First-principles data

| Compound | System | Method | Remark | Result |
|---|---|---|---|---|
| 5-layer stack of WS2 in AbA CaC AbA CaC AcA stacking | stacking written from the bottom layer up, anion sites capitalized | r2SCAN+rVV10 | not checked against measurements | mean on-site electrostatic potential of layer 2 with respect to that of layer 1 (layers labeled from the bottom) 60.7 mV; interlayer electron transfer from layer 1 up to layer 2 -1.74 ×10¹² cm⁻²; mean on-site electrostatic potential of layer 3 with respect to that of layer 2 (layers labeled from the bottom) -54.2 mV; interlayer electron transfer from layer 2 up to layer 3 1.74 ×10¹² cm⁻²; mean on-site electrostatic potential of layer 4 with respect to that of layer 3 (layers labeled from the bottom) 54.0 mV; interlayer electron transfer from layer 3 up to layer 4 -1.70 ×10¹² cm⁻² |
| 3-layer stack of BN in Ab Ca Ab stacking | stacking written from the bottom layer up, anion sites capitalized | LDA | not checked against measurements | mean on-site electrostatic potential of layer 2 with respect to that of layer 1 (layers labeled from the bottom) -126.4 mV; mean on-site electrostatic potential of layer 3 with respect to that of layer 2 (layers labeled from the bottom) 126.4 mV |